We ran DFT (PBEsol) on orthorhombic Al1 Mg4 (#71) and found that its unit cell dimension a is 3.119 Å, its lattice parameter b is 4.337 Å, its c-axis lattice parameter is 15.60 Å, its density is 1.955 g/cm^3 and its ⟨d_NN⟩ is 3.034 Å.

When tetragonal Be2 P2 Sr1 (#139) is calculated with SOGGA11, the V/N is 17.7 Å^3/atom.

We ran DFT (r2SCAN) on AlInSSe2 (Cc) and found that its mean bond length at the Al site for 4-fold coordination is 2.378 Å and its mean bond length at the In site for 4-fold coordination is 2.572 Å.

We ran DFT (PBEsol) on tetragonal Fe4 Ga2 Ta1 V1 (#139) and found that its lowest optical phonon frequency at Γ (imaginary shown as negative) is 107.2 1/cm.

We ran DFT (r2SCAN) on rhombohedral Al1 I6 In2 Rb1 (#146) (remark: without LO-TO splitting) and found that its ω_max(Γ) is 212 1/cm.

We ran hybrid DFT (HSE06) on trigonal Ga2 La1 Mg1 Ni2 (#164) (remark: without LO-TO splitting) and found that its ω_max(Γ) is 306 1/cm.

We ran HSE12 on tetragonal Nb1 Ti1 Zn2 (#123) (uniaxially strained by +2% along [100]) (remark: without LO-TO splitting) and found that its ω_max(Γ) is 292 1/cm.

We ran DD-RSH-CAM on rhombohedral Hf1 O3 Zn1 (#148) and found that its theoretical band gap is 7.08 eV.

We ran DFT (r2SCAN) on Cs4RbCuO2Te (P4/mmm) (+2.25% shear strain between [110] and [001]) and found that its lowest optical phonon frequency at Γ (imaginary shown as negative) is 28.90 1/cm.

When tetragonal O1 S2 Te1 Zn4 (#111) is calculated with SevenNet-0 (machine-learned potential), the B_0 is 64 GPa.

We ran TASK on triclinic As1 Ga4 In2 N3 Sb2 (#1) and found that its DOS within ~0.4 eV of E_F is 0.055 states/eV per atom.

We ran DFT (PBEsol) on triclinic Ca1 Ge1 O7 Si1 Zr1 (#1) and found that its static dielectric constant ε_0 is 11.2.